Simulation summary

Compound & Case & Functional & Remark & s-channel spin population in the atom's projector augmented-wave sphere [electrons] \\
\hline
amorphous InGaZnO4 of low density (5.53 g/cm³) & H atom (neighbours Zn at 1.78 Å (which has 4 O), In at 2.15 Å (6 O); nearest O at 2.10 and 2.46 Å) at interstitial H (charge 0; as H on metal; nearest metals Zn at 1.8 Å, In at 2.2 Å, In at 3.0 Å, Zn at 3.1 Å and Zn at 3.3 Å) & LAK on r²SCAN geometries & a learned potential made the glass; the structure isn't a minimum in HSE06; this form is never the stable one in HSE06 & 0.217 \\